Within DFT-r2SCAN, ZnSb2Te4 (Fd-3m) is found to have a V/N of 33.4 A^3/atom.
Within DFT-PBE, intermetallic Li8Al (R-3) is found to have a formation energy per atom of -0.05 eV per atom.